Q: What does HSE06 on r²SCAN geometries give for a Ga atom (neighbours O at 1.83, 1.83, 1.91, 2.06 and 2.12 Å; nearest metal Ga at 3.11 Å; 5.07 Å from the defect) at an O vacancy holding one H (charge 0; as H on metal; the missing O was bonded to 3 Ga; nearest metals Ga at 1.6 Å, Ga at 2.0 Å, Ga at 2.1 Å, Ga at 3.3 Å and Ga at 3.4 Å) in amorphous Ga2O3 (remark: not checked against measurements; a learned potential made the glass; this method's Ga and In couplings were 30 to 70% too small in two measured radicals; the isotropic part lacks core polarization; this form is never the stable one in HSE06)?
A: The A_iso(⁶⁹Ga) is 68.1 MHz, the principal hyperfine parameter Aii(⁶⁹Ga), smallest by absolute value is 65.9 MHz, the principal value of A(⁶⁹Ga) with the second-largest magnitude is 66.1 MHz and the principal value of A(⁶⁹Ga) with the largest magnitude is 72.4 MHz.

Task: estimate the HSE06 on r²SCAN geometries result for a Ga atom (neighbours O at 1.87, 1.88 and 1.89 Å; nearest metal Zn at 2.90 Å; 1.75 Å from the defect) with the most spin in its sphere at an O vacancy (charge +1; the missing O was bonded to 2 Ga and 2 Zn; nearest metals Zn at 1.6 Å, Ga at 1.8 Å, Ga at 2.3 Å, Zn at 2.4 Å and Ga at 3.4 Å) in amorphous In-Ga-Zn oxide (In:Ga:Zn = 1:3:2) (remark: not checked against measurements; a learned potential made the glass; this method's Ga and In couplings were 30 to 70% too small in two measured radicals; the isotropic part lacks core polarization; this form is never the stable one in HSE06).
Answer: A_iso(⁶⁹Ga) 2275 MHz, principal hyperfine parameter Aii(⁶⁹Ga), smallest by absolute value 2206 MHz, principal value of A(⁶⁹Ga) with the second-largest magnitude 2210 MHz and principal value of A(⁶⁹Ga) with the largest magnitude 2408 MHz